Simulation summary

Formula; Case; Method; Remark; Nuclear quadrupole coupling constant C_Q of ¹⁷O [MHz]
amorphous In-Ga-Zn-O (In:Ga:Zn = 4:1:1); "O atom (bonded to 3 In and 1 Zn; 3.55 Å from the defect) at an O vacancy (charge +2; the missing O was bonded to 3 In and 1 Ga; nearest metals Ga at 2.3 Å, In at 2.6 Å, In at 2.6 Å, In at 2.6 Å and Zn at 2.7 Å)"; HSE06 on r²SCAN geometries; "such values missed their lab check; a learned potential made the glass"; -2.00
a-InGaZnO4 (low density, 5.24 g/cc); "O atom (bonded to 1 In, 1 Ga and 1 Zn; 3.93 Å from the defect) at interstitial H (charge +1; as a hydroxyl; nearest metals Ga at 2.4 Å, Ga at 2.6 Å, In at 2.8 Å, In at 3.1 Å and Zn at 3.3 Å)"; HSE06 on r²SCAN geometries; "such values missed their lab check; a learned potential made the glass; includes a lasting rearrangement of the glass"; 6.08